| Formula | Space group | System | Functional | Remark | Result |
|---|---|---|---|---|---|
| perovskite CaTiO3 with 4 Bi for Ca and 4 Sc for Ti in 8 formula units | - | one quasi-random cell, stress-free, space group Cc | r2SCAN+rVV10 | not checked against measurements | Bi-site ECoN 5.8; largest bismuth shift from the ideal position 0.57 Å; avg. bond distance for Ti 1.942 Å; minimum Ti bond distance d_min 1.827 Å; Ti-site ECoN 5.4; largest titanium shift from the ideal position 0.28 Å |
| the reactant complex of the gas-phase ligand exchange TiH3I + BH3 → TiH4 + BH2I | - | singlet | ωB97X-D3(BJ) | - | Mayer bond index of the additional H–B bond joining the two reactants 0.67; net charge of the first reactant fragment from Hirshfeld population analysis 0.09 e |
| H-precovered AlN(0001), reaction site excepted | - | reaction OH* + H* → H2O(g) (recombinative desorption) at two neighbouring top atoms (Al-OH and Al-H), H on 3 of every 4 surface atoms, 1.00 nm² slab cell | ωB97M-V//r2SCAN+rVV10 | r2SCAN+rVV10 missed its lab check on barriers; a higher saddle may lie on the way | activation barrier 2.54 eV; reverse activation energy from the adsorbed products 0.00 eV; overall energy barrier including desorption (largest rise from any state to a later one) 4.32 eV |
| lone C ad-atom on Al(110) | - | - | r2SCAN+rVV10 | - | shortest distance to an Al atom at the most stable adsorption site 2.04 Å; adatom z coordinate at its ground-state site, with the clean surface's topmost atom at z = 0 0.39 Å; q_Bader at the most stable adsorption site -3.21 e; adatom local spin magnetic moment, magnitude, by Hirshfeld analysis at the energetically most favourable site 0.00 Bohr magnetons |
| the reaction Al(acac)(CH3)2* → Al(CH3)2* + acac* on Mo(111) | - | acac: acetylacetonate | harmonic transition-state theory on rev-vdW-DF2 | this method missed its lab check on barriers | log10 of the forward rate coefficient in s⁻¹ at 200 °C 6.8; log10 of the forward rate coefficient in s⁻¹ at 300 °C 7.9; log10 of the forward rate coefficient in s⁻¹ at 400 °C 8.6; log10 of the reverse rate coefficient in s⁻¹ per surface site at 300 °C, for unit coverages of the reacting species 7.3 |
| CH adsorbed on Ir(111) precovered with 5.8 CH3C per nm² | - | 1.03 nm² cell | rev-vdW-DF2 | - | total net Bader charge summed over the adsorbate atoms -0.34 e; adsorption-induced work function change -0.11 eV; highest harmonic vibrational frequency of the adsorbate 2992 1/cm |
| zincblende GaAs | F-43m | Se_As–v_Ga pair, charge -1, spin 1/2, about Cs symmetry, nucleus: Ga with 4 As at 2.43 to 2.47 Å, 2.43 Å from the atom with the most spin, mean of 2 alike | DD-PBE0 on HSE06 geometries | probably depends on the cell's size; the isotropic part lacks core polarization | gallium-69 contact hyperfine constant -22.5 MHz; ⁶⁹Ga anisotropic hyperfine parameter b (A∥ = a + 2b) 1.87 MHz |
| an N dangling bond (backed by two Al and one Ga) with Se in place of the N near the interface of Si3N4 on the polar faces of Al0.25Ga0.75N | - | 1.0 Å into the Al0.25Ga0.75N from interface 2, the N face, (000-1), of Al0.25Ga0.75N against Si3N4 | HISS | one site in one model; a metastable level in HSE06; the carrier is trapped on other atoms nearby; its depth differs with its charge; the same calculation in HSE06 missed its lab check | trap energy ET − EV for the +1/0 transition, with respect to the Al0.25Ga0.75N valence band 1.49 eV |
| cubic Ni3Al | Pm-3m | random vacancies on the Al sublattice, orientational average without atomic motion, starting from ferromagnetic order, defects on 48% of aluminum positions or 12.0 out of 100 sites in the crystal | r2SCAN + Kubo-Greenwood on PBEsol geometries | any ferromagnetism of this host is weak, and may not be real; the lattice partly rebuilt itself on relaxing; a cell changed shape, which a film might not allow; this functional tends to overestimate metals' moments | spin-up residual resistivity (spin parallel to the initial moments) 63 μΩ cm; residual electrical resistivity of the down-spin subband alone (initial moments taken as spin up) 170 μΩ cm |
| gaseous WF3Cl2 | - | name: dichlorotrifluorotungsten | G0W0@ωB97X-D3(BJ)//ωB97X-D3(BJ) | not checked against measurements | IE of occupied level 13, numbered from the top with degenerate levels merged 16.7 eV; IE of occupied level 14, numbered from the top with degenerate levels merged 16.9 eV; IE of occupied level 15, numbered from the top with degenerate levels merged 17.7 eV; IE of occupied level 16, numbered from the top with degenerate levels merged 18.6 eV; IE of occupied level 17, numbered from the top with degenerate levels merged 25.2 eV; IE of occupied level 18, numbered from the top with degenerate levels merged 26.0 eV |
| gaseous RhCp(PH3) | - | name: (cyclopentadienyl)(phosphine)rhodium | binary-encounter-Bethe (BEB) theory on G0W0 levels//ωB97X-D3(BJ) | not checked against measurements; a ground state's spin is unsure | k_ion (Maxwellian electrons, kBT = 2 eV) 2.2e-15 m³/s; k_ion (Maxwellian electrons, kBT = 3 eV) 1.1e-14 m³/s; k_ion (Maxwellian electrons, kBT = 5 eV) 5.2e-14 m³/s; k_ion (Maxwellian electrons, kBT = 10 eV) 2.2e-13 m³/s |
| wurtzite GaN doped with 33.3% Gd on the cation sites | - | ε = -3% (biaxial), (0001) film, Ga32Gd16N48 SQS supercell, collective wurtzite-to-wurtzite inversion via the layered-hexagonal geometry | HSE06 on r2SCAN+rVV10 geometries | 4f levels left out | calculated band gap (at the transition state) 1.88 eV |